At the r2SCAN+rVV10 level, the reaction HBr(g) → Br(surface) + 1/2 H2(g) on Ru(10-10) slab, initially bare, with Br surface coverage of 2.2 atoms per square nanometre (simulation cell with a 0.92 nm² cross-section parallel to the surface) (remark: this method missed its lab check; its electronic state is in doubt; r2SCAN+rVV10's magnetism here may be an artefact) shows a mean energy change of the reaction on going from zero to this coverage of -2.20 eV.